{"formula": "Sn3CdZnO8", "sg": "Cm, No. 8", "xc": "HISS", "calculated E_gap [eV]": 4.18}
{"formula": "PbGe3O8", "sg": "P2/m", "case": "on the lattice of SnGe3O8", "xc": "TPSSh", "calculated E_gap [eV]": 1.89}